Calculated properties

| formula | space group | theory | result |
|---|---|---|---|
| Ag8 In2 Zn3 | P2/m | r²SCAN | colour CIELAB (L*) 91; colour CIELAB (a*) 0.00; colour CIELAB (b*) 1; colour CIELAB (C*) 1 |
| Pb2MgNpO8 | Cmmm | r²SCAN | field gradient Vzz (Pb) 21.5 ×10²¹ V/m²; field gradient's asymmetry (Pb) 0.75; field gradient Vzz (Mg) 0.79 ×10²¹ V/m²; field gradient's asymmetry (Mg) 0.46; quadrupole coupling size (Mg) 3.79 MHz; highest NQR line (Mg) 1.10 MHz |
| Y6S5 | C2/m | r²SCAN | shear modulus 46.0 GPa; Young's modulus 118 GPa; Poisson ratio 0.28; density 4.64 g/cm³; hydrostatic bulk modulus 88.8 GPa; universal anisotropy index 0.86 |
| Cr1 Na3 S6 V2 | C2/m | r²SCAN | energy above hull 4 meV/atom; cohesive energy 4.12 eV/atom; density 3.18 g/cm³ |
| ZrIr2 | Fd-3m | r²SCAN | interband ε2 (0.5 eV) 36; interband ε2 (0.75 eV) 56; interband ε2 (1 eV) 35; interband ε2 (1.25 eV) 40; interband ε2 (1.5 eV) 48; interband ε2 (2 eV) 43 |
| CoPdF6 | R-3 | r²SCAN+U | other spins edge below the valence band top 0.62 eV; other spins edge above the conduction band bottom 0.03 eV |
| Ba4 Ga1 O1 | Pmn2_1 | r²SCAN | density 4.34 g/cm³ |
| CsCl-type PuRu | - | r²SCAN | interband ε2 (3 eV) 22; interband ε2 (5 eV) 12 |
| Ca12 Co7 Fe1 O24 | P2 | r²SCAN+U | mean Bader charge (Ca) 1.58 e; mean Bader charge (Co) 1.49 e; mean Bader charge (Fe) 1.80 e; mean Bader charge (O) -1.30 e |
| K2Li2HfS4 | C2/m | r²SCAN | electrons per atom (filled shells, K 3p) 6.0; band centre from the valence band top (filled shells, K 3p) -13.28 eV; electrons per atom (filled shells, Hf 5d) 2.5; electrons per atom (filled shells, S 3p) 5.1; band centre from the valence band top (filled shells, S 3p) -1.76 eV |
| Mg3 Pt1 Rh2 | P-3m1 | r²SCAN | interband ε2 (3 eV) 8.3; interband ε2 (5 eV) 5.5 |
| Ca2MgNi3As4 | P-4m2 | r²SCAN | bulk modulus 91 GPa |
| Ti3NbV2(PO4)6 | R3 | r²SCAN+U shifted to the HSE06 gap | calculated onset above band gap 0.00 eV; onset of direct absorption at 10 per μm 1.28 eV; direct absorption at 589 nm 1.1 per μm; efficiency of an ideal solar cell 0.5 μm thick by direct absorption 22.8 % |
| Ca5Ag5Zn2 | C2/m | r²SCAN | field gradient Vzz (Zn) 6.02 ×10²¹ V/m²; field gradient's asymmetry (Zn) 0.11; quadrupole coupling size (Zn) 17.8 MHz; highest NQR line (Zn) 5.32 MHz |
| Cl1 Se1 Zr1 | Pmmn | r²SCAN+rVV10 | states at the Fermi level 0.44 per eV per atom |
| Ac2CoSi3 | Fmmm | r²SCAN | mean Bader basin volume (Ac) 25.6 Å³; mean Bader basin volume (Co) 18.7 Å³; mean Bader basin volume (Si) 22.9 Å³ |
| Cl1 Mo1 O4 Tb1 | C2/m | r²SCAN shifted to the HSE06 gap | refractive index at 589 nm (along b) 1.91; refractive index at 589 nm (along c) 2.04; refractive index at 589 nm (perpendicular to the bc plane) 2.04 |
| B8 Bi1 Fe6 O24 Y1 | P2 | r²SCAN+U | energy of formation -2.33 eV/atom |
| Al1 In1 Na2 S4 | I-4 | r²SCAN+rVV10 | nearest neighbours (Al–S) 2.25 Å; nearest neighbours (In–S) 2.46 Å; nearest neighbours (Na–S) 2.74 Å |
| Al3 Pt4 Ti1 | Pmma | r²SCAN | interband ε2 (3 eV) 13; interband ε2 (5 eV) 9.8 |
| Rb3 S8 U3 V1 | R-3m | r²SCAN+rVV10 | field gradient Vzz (Rb) -7.01 ×10²¹ V/m²; field gradient's asymmetry (Rb) 0.45; quadrupole coupling size (Rb) 22.6 MHz; highest NQR line (Rb) 11.7 MHz; field gradient Vzz (V) -1.51 ×10²¹ V/m²; field gradient's asymmetry (V) 0.00 |
| Ge1 O9 Rb2 Si3 | P6_3/m | r²SCAN | hole mass (in the ab plane) 3.9 m_e; hole mass (along c) 1.9 m_e |
| Ba1 O6 Pb1 Te1 | P312 | r²SCAN | hole mass (in the ab plane) 7.8 m_e; hole mass (along c) 6.7 m_e |
| Ag1 Cu1 Te3 Ti1 | C2/m | r²SCAN+rVV10 | elastic constant (C11) 82.8 GPa; elastic constant (C12) 32.3 GPa; elastic constant (C13) 18.3 GPa; elastic constant (C22) 89.4 GPa; elastic constant (C23) 38.1 GPa; elastic constant (C33) 91.4 GPa |